Computed values

According to r2SCAN, calcite-type gallium borate(10-14) in R-3c has an adsorption energy of whole H2 in r2SCAN of -0.12 eV.
At the r2SCAN level, Zr4BN2(023) in Cmcm shows an adsorption energy of whole H2 in r2SCAN of -0.31 eV.
According to r2SCAN, the (104) surface of Ni4Zn3Si in P4/mmm has an adsorption energy of whole H2 in r2SCAN of -0.39 eV.
At the r2SCAN level, Nd3Dy(0001) in P6_3/mmc shows an adsorption energy of whole H2 in r2SCAN of -0.13 eV.
At the r2SCAN level, MgZr4N5(001) in I4/m shows an adsorption energy of whole H2 in r2SCAN of -0.11 eV.
At the r2SCAN level, stannite-type CuZn2GaSe4(102) shows an adsorption energy of whole H2 in r2SCAN of -0.05 eV.
At the r2SCAN level, Zn3BeS4(11-20) in R3m shows an adsorption energy of whole H2 in r2SCAN of -0.07 eV.
According to r2SCAN, Cd3Se2S(010) in Cc has an adsorption energy of whole H2 in r2SCAN of -0.06 eV.
According to r2SCAN, SrMo5O8(011) in P2_1/c has an adsorption energy of whole H2 in r2SCAN of -0.17 eV.
At the r2SCAN level, the (11-20) surface of Ti3C2P in P63/mmc shows an adsorption energy of whole H2 in r2SCAN of -0.34 eV.
At the r2SCAN level, 2H-zinc sulphide(10-10) shows an adsorption energy of whole H2 in r2SCAN of -0.07 eV.
At the r2SCAN level, TiGaGe(010) in Cmcm shows an adsorption energy of whole H2 in r2SCAN of -0.31 eV.
At the r2SCAN level, La6In2O(110) in Fm-3m shows an adsorption energy of whole H2 in r2SCAN of -0.11 eV.
According to r2SCAN, AlZr3N2(10-10) in P6_3/mmc has an adsorption energy of whole H2 in r2SCAN of -0.28 eV.
At the r2SCAN level, AcIr2Zn4(100) in P4_2/mnm shows an adsorption energy of whole H2 in r2SCAN of -0.10 eV.
At the r2SCAN level, copper aluminate spinel(100) shows an adsorption energy of whole H2 in r2SCAN of -0.07 eV.
According to r2SCAN, Nb2Te2S(010) in P2_1/m has an adsorption energy of whole H2 in r2SCAN of -0.37 eV.
At the r2SCAN level, the (21-34) surface of In3GaO6 in R-3 shows an adsorption energy of whole H2 in r2SCAN of -0.10 eV.
At the r2SCAN level, the (010) facet of BaMo3O10 (barium trimolybdate) in P2_1/c shows an adsorption energy of whole H2 in r2SCAN of -0.08 eV.
According to r2SCAN, the (110) surface of U2NiC2 in I4/mmm has an adsorption energy of whole H2 in r2SCAN of -0.27 eV.
At the r2SCAN level, ZrTeSe(11-20) in P3m1 shows an adsorption energy of whole H2 in r2SCAN of -0.24 eV.
According to r2SCAN, ZrTa2N(001) in P4/nmm has an adsorption energy of whole H2 in r2SCAN of -0.20 eV.
At the r2SCAN level, La3CuGeS7(10-10) in P6_3 shows an adsorption energy of whole H2 in r2SCAN of -0.14 eV.
According to r2SCAN, Y3GaN(100) in Pm-3m has an adsorption energy of whole H2 in r2SCAN of -0.29 eV.
According to r2SCAN, the (01-12) surface of LuScO2 in R-3m has an adsorption energy of whole H2 in r2SCAN of -0.12 eV.
According to r2SCAN, HfZrP(100) in Pnnm has an adsorption energy of whole H2 in r2SCAN of -0.26 eV.
At the r2SCAN level, BaMg4Si3(102) in P4/mmm shows an adsorption energy of whole H2 in r2SCAN of -0.07 eV.
At the r2SCAN level, the (010) surface of Ti5TaC3 in C2/m shows an adsorption energy of whole H2 in r2SCAN of -0.48 eV.
According to r2SCAN, ZnBeSi2N4(100) in I-4 has an adsorption energy of whole H2 in r2SCAN of -0.14 eV.
At the r2SCAN level, the (001) surface of Sc2NiSi3 in P21/m shows an adsorption energy of whole H2 in r2SCAN of -0.17 eV.
At the r2SCAN level, the (0001) surface of NdDy3 in P63/mmc shows an adsorption energy of whole H2 in r2SCAN of -0.18 eV.
According to r2SCAN, the (100) surface of Sc6Ga2O in Fm-3m has an adsorption energy of whole H2 in r2SCAN of -0.19 eV.